Computed values

AuSc2 (Pnma), (201) face | DFT (PBEsol) | surface energy σ: 1.51 J/m²